First-principles data

* tetragonal Ni9SiTe2 (#115), (001)-oriented surface: r2SCAN meta-GGA specific surface energy 0.07 J/m^2
* Ta4MnAl7 (R-3m), (11-20) surface: r2SCAN meta-GGA specific surface energy 1.97 J/m^2
* orthorhombic BaMg2Pd (#63), (112)-oriented surface: r2SCAN meta-GGA specific surface energy 0.65 J/m^2
* V2TcSi (F-43m), (210) surface: DFT (PBEsol) specific surface energy 2.62 J/m^2
* irarsite (IrAsS) (P213), (110) surface: r2SCAN+rVV10 specific surface energy 2.24 J/m^2
* orthorhombic Pt4AlSnGe2 (#36), (110)-oriented surface: r2SCAN meta-GGA specific surface energy 0.99 J/m^2
* orthorhombic SmPtAl (#62), (210)-oriented surface: r2SCAN meta-GGA specific surface energy 1.28 J/m^2
* orthorhombic LaNi4Rh (#65), (130)-oriented surface: r2SCAN meta-GGA specific surface energy 1.87 J/m^2